Simulation summary

CsTlTcFCl5 in Imm2 by mBEEF (remark: doubtful: it includes the strain energy of another functional's geometry) → excess enthalpy over a mechanical mixture of I4mm Cs2TcFCl5 and I4mm Tl2TcFCl5 7.753 meV per atom